luzonite Ga0.75Al0.25As [P-43m], S on the As site, chemically ordered alloy | DFT-r2SCAN | sulfur Bader net charge at a total defect charge of +1: -1.15 e